DFT-PBEsol run on PbGeSi14 in P-42m, +2% biaxial strain in the (100) plane finished: volume = 21.6 Å^3/atom
DFT-PBEsol run on Pb3Si3N8 in P-6 finished: volume = 13.7 Å^3/atom